Simulation summary

Tl3SeO3F3 (R3m) was studied in DFT (PBEsol), where its electron band mass equals 0.42 m₀.
Within HISS, triclinic FeRh2S4 (P-1) (remark: doubtful: the cell isn't fully relaxed) is found to have a net magnetic moment μ of 0.00 μB per atom.
Within r2SCAN-L, SrWO3 (Pm-3m) is found to have a V/N of 12.8 Å^3/atom.
Within MACE-MPA-0 (machine-learned potential), monoclinic CrV2Te4 (C2/m) is found to have a V/N of 23.9 Å^3/atom.
Within DFT (r2SCAN), orthorhombic SrMnIrAs2 (F222) (ε_[001] = +1.6%, uniaxial) is found to have a net magnetic moment μ of 0.00 μB per atom.
Within DFT (r2SCAN), trigonal NaBaVF6 (P312) is found to have a formation enthalpy of -3.56 eV atom⁻¹.
hexagonal Y3PdNiCuGa3 (P-6) was studied in AM05, where its mean density of states in a window of roughly ±0.2 eV centred on EF equals 0.728 states/eV per atom.
hexagonal MnSe (manganese monoselenide) (P63/mmc) was studied in DFT (PBEsol), where its a equals 3.677 Å. In the lab, MnSe (P63/mmc) shows a = 3.87, c = 6.3 Å (NiAs type, powder, 4.2 K, neutron diffraction).